Simulation summary

Within TASK on r2SCAN geometries, heavily Sn-doped InAlP2 (P-4m2) with 6.25% substitution on the In sublattice (6.8×10²⁰ cm⁻³) (ordered alloy, periodic array of neutral dopants, at the undoped r2SCAN lattice, no spin-orbit coupling) (remark: not checked against measurements; its carriers are neither clearly free nor bound) is found to have an energy of the conduction valley at 0.21 of the way from Γ to Z relative to the band edge in the undoped host of 0.108 eV, a Δ(E_valley − E_CBM) on doping for the conduction valley at fraction 0.21 from Γ toward Z of 0.006 eV and a R-valley energy referenced to the CBM in the undoped host of 0.103 eV.
InAlP2 (P-4m2) with Mg on 12.5% of the In sites (1.4×10²¹ cm⁻³) (ordered alloy, periodic array of neutral dopants, at the undoped r2SCAN lattice, no spin-orbit coupling) was studied in DFT-r2SCAN (remark: not checked against measurements), where its energy of the conduction valley at 0.21 of the way from Γ to Z relative to the band edge in the undoped host equals 0.133 eV, its Δ(E_valley − E_CBM) on doping for the conduction valley at fraction 0.21 from Γ toward Z equals -0.014 eV, its R-valley energy referenced to the CBM in the undoped host equals 0.264 eV and its change on doping of the conduction-band valley energy at R relative to EC equals 0.047 eV.